Compound, System, Theory, Remark, Result
polar orthorhombic HfO2 with Sn substituting for 6.25% of the cations, "(111) thin film under -2% biaxial strain, one quasirandom Hf30Sn2O64 supercell", r2SCAN+rVV10, not checked against measurements, lattice constant a 5.187 Å; lattice constant b 4.977 Å; lattice constant c 5.010 Å
"Ca- and Nb-codoped o-ZrO2 (Pca2₁), Ca at 3.12% and Nb at 6.25% of the cation sublattice", "fully relaxed, single Zr29Nb2CaO64 SQS", r2SCAN+rVV10, not checked against measurements, lattice constant a 5.271 Å; lattice constant b 5.056 Å; lattice constant c 5.083 Å
wurtzite GaN with Zn on 16.7% of the cation sites and Ti on 16.7% of the cation sites, "(0001) film at -2% biaxial strain, one quasi-random Ga32Zn8Ti8N48 cell", DFT-PBEsol, not checked against measurements, lattice constant a 3.147 Å; lattice constant c 5.261 Å
"In-substituted GaN in the layered hexagonal phase, kept flat, with In at 16.7% cation-site occupancy", "fully relaxed, single Ga40In8N48 SQS", r2SCAN+rVV10, not checked against measurements, lattice constant a 3.368 Å; lattice constant c 4.777 Å
wurtzite AlN with Zn on 12.5% of the cation sites and compensating vacancies on 4.17% of the N sites, "stress-free, one quasi-random Al42Zn6N46 cell", DFT (LDA), not checked against measurements, lattice constant a 3.113 Å; lattice constant c 4.986 Å
Ga-doped anatase TiO2 with 4 Ga substituting for Ti and 2 oxygen vacancies per 8 formula units, "energetically preferred among sampled configurations, mechanically free, P1 structure, axes a ≤ b of the anatase parent cell", DFT (LDA), not checked against measurements; the anatase cell is probably only metastable; the anatase cell is partly reconstructed, a 3.354 Å; lattice parameter b 3.716 Å; lattice parameter c 9.962 Å; V/Z 31.03 Å³; maximum angular distortion of the unit cell from 90° 1.4 deg
sphalerite-structure Ga0.75Sc0.25N:B (12.5 at.% of cations), "fully relaxed, single Ga30Sc12B6N48 SQS", DFT-PBEsol, not checked against measurements, lattice constant a 4.493 Å
a (110) superlattice of rutile TiO2 and ZrO2, "2 and 1 cation planes in turn, stress-free, space group P-1, the ideal rutile cell's axes a ≤ b", DFT (LDA), not checked against measurements; the rutile cell can't hold a distortion that may lower it, a 4.658 Å; lattice parameter b 4.673 Å; lattice parameter c 3.047 Å; V/Z 33.15 Å³; maximum angular distortion of the unit cell from 90° 1.4 deg
perovskite-phase CaTiO3, "stress-free Pnma crystal, a ≤ b ≤ c along the pseudocubic cell edges", DFT (LDA), this method missed its lab check, a 3.757 Å; lattice parameter b 3.772 Å; lattice parameter c 3.772 Å; V/Z 53.45 Å³
wurtzite AlN alloyed with Sc at 16.7% of the cation sites, "(0001) thin film under -2% biaxial strain, one quasirandom Al40Sc8N48 supercell", r2SCAN+rVV10, not checked against measurements, lattice constant a 3.116 Å; lattice constant c 5.080 Å
"SrTiO3 (perovskite, 8 f.u.) with Mg-for-Ti substitution (×1) and O vacancy (×1)", "most stable configuration found, fully relaxed, P1 symmetry, pseudocubic a ≤ b ≤ c", DFT-PBEsol, not checked against measurements, a 3.884 Å; lattice parameter b 3.894 Å; lattice parameter c 3.907 Å; V/Z 59.10 Å³; mean metal–anion–metal bridging angle between octahedra 171.2 deg
"wurtzite AlN doped with Zr (6.25% of cation sites), charge-compensated by cation vacancies (2.08% of cation sites)", "(0001) thin film under -1% biaxial strain, one quasirandom Al44Zr3N48 supercell", DFT-r2SCAN, not checked against measurements, lattice constant a 3.121 Å; lattice constant c 4.999 Å
planar-constrained hexagonal h-AlN with 25% of the cations replaced by Mg and 12.5% by Ta, "in-plane cell vectors of the wurtzite phase's (0001) plane scaled by +3% biaxial strain, one special quasi-random Al30Mg12Ta6N48 cell", DFT-PBEsol, not checked against measurements, lattice constant a 3.323 Å; lattice constant c 4.327 Å
wurtzite-type Al0.67Sc0.33N substituted with calcium on 12.5% of the cation sites and compensating nitrogen vacancies on 4.17% of the nitrogen sites, "fully relaxed, single Al26Sc16Ca6N46 SQS", r2SCAN+rVV10, not checked against measurements, lattice constant a 3.383 Å; lattice constant c 4.900 Å
"Sc-substituted AlN in the layered hexagonal phase, kept flat, with Sc at 27.1% cation-site occupancy", "in-plane cell vectors of the wurtzite phase's (0001) plane scaled by +1% biaxial strain, one special quasi-random Al35Sc13N48 cell", r2SCAN+rVV10, not checked against measurements, lattice constant a 3.261 Å; lattice constant c 4.423 Å
wurtzite GaN alloyed with Y at 16.7% of the cation sites, "fully relaxed, single Ga40Y8N48 SQS", DFT-r2SCAN, not checked against measurements, lattice constant a 3.292 Å; lattice constant c 5.258 Å